| crystal | system | functional | remark | energy of the heaped or upright form less the flat-lying form [eV] |
|---|---|---|---|---|
| Mn_2 cluster supported on a MoS2 monolayer | unreacted with the surface | rev-vdW-DF2 | the same calculation in r2SCAN+rVV10 missed its lab check; rests on an intact structure that is metastable against reacting with the surface | 0.40 |
| Cu_3 cluster on Si(100)-(2×1) with Cl on both dimer atoms, one apiece | unreacted with the surface | rev-vdW-DF2 | the same calculation in r2SCAN+rVV10 missed its lab check; an atom lies within the surface; rests on an intact structure that is metastable against reacting with the surface; the flat form isn't level | 0.24 |
| Ir_6 on the (101) surface of α-cristobalite SiO2 bearing 4.9 F atoms per nm² | unreacted with the surface | rev-vdW-DF2 | the same calculation in r2SCAN+rVV10 missed its lab check; rests on an intact structure that is metastable against reacting with the surface; the flat form isn't level | -0.87 |
| a 3-atom In cluster on hydroxylated α-Al2O3(0001), with 15.3 bridging OH per nm² | unreacted with the surface | rev-vdW-DF2 | the same calculation in r2SCAN+rVV10 missed its lab check | 0.09 |
| 3-atom rhodium cluster on the bare (0001) face of β-Si3N4 | unreacted with the surface | r2SCAN+rVV10 | this method missed its lab check; an atom lies within the surface; the surface is metastable, as it has a lower form | 1.83 |
| cluster of 4 Ni atoms on the clean Ta termination of θ-TaN(0001) | unreacted with the surface | r2SCAN+rVV10 | this method missed its lab check; the slab's magnetism may be an artefact | 1.85 |
| a 6-atom Ag cluster on Cu(100) | unreacted with the surface | DFT (PBEsol) | the same calculation in r2SCAN+rVV10 missed its lab check; a larger cell may hold a lower, longer shape | 0.69 |
| Sn_6 adsorbed on the (2×2) O(hcp)/Ru(0001) surface at 0.25 ML O coverage | unreacted with the surface | RPBE | the same calculation in r2SCAN+rVV10 missed its lab check; a larger cell may hold a lower, longer shape | 0.73 |
| 4-atom Au cluster on bare Ti-terminated TiN(111) | unreacted with the surface | RPBE | the same calculation in r2SCAN+rVV10 missed its lab check; the program warned about an electronic state; the slab's magnetism may be an artefact | 1.32 |
| adsorbed palladium cluster of 6 atoms on clean AlN(10-10) | unreacted with the surface | rev-vdW-DF2 | the same calculation in r2SCAN+rVV10 missed its lab check; a larger cell may hold a lower, longer shape; the program warned about an electronic state | 0.29 |
| Cu_4 cluster on a 1T-SnS2 monolayer | unreacted with the surface | DFT (PBEsol) | the same calculation in r2SCAN+rVV10 missed its lab check; rests on an intact structure that is metastable against reacting with the surface; the flat form isn't level | -0.09 |
| a 6-atom Pt cluster on bare ZrN(100) | unreacted with the surface | RPBE | the same calculation in r2SCAN+rVV10 missed its lab check; a larger cell may hold a lower, longer shape; the program warned about an electronic state | 0.74 |
| 6-atom Cu cluster on a single sheet of h-BN | unreacted with the surface | r2SCAN+rVV10 | this method missed its lab check; the flat form isn't level | -0.27 |
| a 4-atom Bi cluster on Ta(110) | unreacted with the surface | RPBE | the same calculation in r2SCAN+rVV10 missed its lab check | 4.38 |
| Cu3 cluster on Ag(111) | unreacted with the surface | RPBE | the same calculation in r2SCAN+rVV10 missed its lab check | 0.45 |
| Pd6 cluster on Co(0001) | unreacted with the surface | r2SCAN+rVV10 | this method missed its lab check; a larger cell may hold a lower, longer shape | 1.68 |
| adsorbed iridium cluster of 6 atoms on clean TaC(100) | unreacted with the surface | DFT (PBEsol) | the same calculation in r2SCAN+rVV10 missed its lab check | -0.10 |
| Au3 cluster on Al(111) | unreacted with the surface | DFT (PBEsol) | the same calculation in r2SCAN+rVV10 missed its lab check | 1.14 |
| Mo5 cluster on Pt(111) | unreacted with the surface | r2SCAN+rVV10 | this method missed its lab check; rests on an intact structure that is metastable against reacting with the surface; the program warned about an electronic state | 0.61 |
| supported Sn_3 cluster on a graphene sheet | unreacted with the surface | r2SCAN+rVV10 | this method missed its lab check; the heaped form may be barely stable, or a saddle | 0.09 |
| tungsten cluster (n = 5) on a bare monoclinic-phase HfO2(-111) substrate | unreacted with the surface | r2SCAN+rVV10 | this method missed its lab check; rests on an intact structure that is metastable against reacting with the surface | -1.13 |
| a 2-atom Ti cluster on monolayer WSe2 | unreacted with the surface | DFT (PBEsol) | the same calculation in r2SCAN+rVV10 missed its lab check | 1.21 |
| Pd4 cluster on W(110) | unreacted with the surface | DFT (PBEsol) | the same calculation in r2SCAN+rVV10 missed its lab check | 2.17 |
| Co_2 cluster supported on a MoSe2 monolayer | unreacted with the surface | DFT (PBEsol) | the same calculation in r2SCAN+rVV10 missed its lab check; an atom lies within the surface; rests on an intact structure that is metastable against reacting with the surface; the flat form isn't level | 1.03 |